formula & symmetry & case & theory & remark & surface binding energy per adsorbed Cl atom with respect to ½ Cl$_2$ (negative if favourable, not ZPE-corrected) [eV] \\
\hline
Ir & Fm-3m & free-standing 1.16 nm thick (100) film, 6 atomic layers, with 6.7 Cl atoms/nm² adsorbed in an ordered layer on the top face & RPBE on rescaled r2SCAN geometries & not checked against measurements & -1.57 \\
elemental ruthenium & P6$_3$/mmc & isolated 0.7 nm thick (10-10) slab, 6 atomic layers, both faces Ru-terminated and cut 0.78 Å above the next layer, with 8.7 Cl atoms/nm² adsorbed in an ordered layer on the top face & RPBE on rescaled r2SCAN geometries & not checked against measurements; the adsorbed atoms are so close that they probably repel and overlap & -1.26 \\
Cu & Fm-3m & free-standing 0.72 nm thick (100) film, 4 atomic layers, with 7.8 Cl atoms/nm² adsorbed in an ordered layer on the top face & RPBE on rescaled r2SCAN geometries & not checked against measurements & -1.65 \\
Rh & Fm-3m & free-standing 0.67 nm thick (110) film, 5 atomic layers, with 9.8 Cl atoms/nm² adsorbed in an ordered layer on the top face & PBEsol on rescaled r2SCAN geometries & not checked against measurements; the adsorbed atoms are so close that they probably repel and overlap & -1.50 \\
rhodium aluminide & Pm-3m & isolated 1.05 nm thick (110) slab, 5 atomic layers, with 8 Cl atoms/nm² adsorbed in an ordered layer on the top face & RPBE on rescaled r2SCAN geometries & not checked against measurements; the adsorbed atoms are so close that they probably repel and overlap & -1.41 \\